First-principles data

When BiSeCl [Pnma] is calculated with revPBE, the theoretical band gap is 1.73 eV.

We ran PBE+D3(BJ) on AgTe [F-43m] (on the lattice of AgSe) and found that its theoretical band gap is 0.00 eV. Measurements on unstrained AgTe (orthorhombic, Pnma) find a band gap of 0.73 eV.

We ran revPBE on Mn [Im-3m] (remark: not the ground state) and found that its theoretical band gap is 0.00 eV. When Mn (phase not stated) is measured, the band gap is 0 eV (a metal, no gap).

When orthorhombic RuSiS4 [Cmmm, #65] is calculated with LAK, the theoretical band gap is 0.00 eV.

We ran GW (G₀W₀@PBEsol) on CsBa2PI2 [P-6m2] (+2.25% shear strain between [0001] and [11-20]) and found that its theoretical band gap is 2.00 eV.

When tetragonal AlCo2La2As [P4mm, #99] is calculated with LAK, the theoretical band gap is 0.00 eV.

We ran PBEsol on rhombohedral Al2Ga3Sb5 [R3m, #160] (+3% uniaxial strain along [1-100]) (remark: doubtful: the gap is so narrow that the bands may be crossed or inverted) and found that its theoretical band gap is 0.02 eV. In experiments on Al0.4Ga0.6Sb (alloy, F-43m), the band gap is 1.16 eV (300 K, cast ingot, p-type 8.6e17 to 2.8e18 cm-3, optical).

We ran PBEsol on rhombohedral GaInSc2O6 [R3, #146] (+4.5% shear strain between [0001] and [11-20]) and found that its theoretical band gap is 3.71 eV.

We ran r2SCAN on Mg3CTe [Pm-3m] (+1.6% biaxial strain in the (001) plane) and found that its theoretical band gap is 1.08 eV.

When monoclinic Al6TaNb [C2/m, #12] (+1% biaxial strain in the (001) plane) is calculated with PBE, the theoretical band gap is 0.00 eV.

When monoclinic SnVS4 [P2/m, #10] (-1.5% biaxial strain in the (100) plane) is calculated with PBE+D3(BJ) (remark: not the ground state), the theoretical band gap is 0.00 eV.

When wurtzite magnesium telluride (-1% biaxial strain in the (0001) plane) is calculated with LDA, the theoretical band gap is 2.42 eV. In experiments on unstrained MgTe (β, wurtzite, P63mc), the band gap is 3.49 eV (direct).

We ran HSE06@PBE on monoclinic Ga3InO6 [Cm, #8] (-3% uniaxial strain along [001]) and found that its theoretical band gap is 2.83 eV. When (In0.25Ga0.75)2O3 (alloy) is measured, the band gap is 4.55 eV (film).

When orthorhombic Sn2SiGe3 [Imm2, #44] (-1% biaxial strain in the (001) plane) is calculated with PBEsol, the theoretical band gap is 0.00 eV.

We ran LDA on orthorhombic ZnCd2MgSe4 [Amm2, #38] (-1.2% uniaxial strain along [100]) and found that its theoretical band gap is 0.78 eV.

When HgZnSTe [P3m1] (-0.75% biaxial strain in the (0001) plane) is calculated with HSE06, the theoretical band gap is 0.57 eV.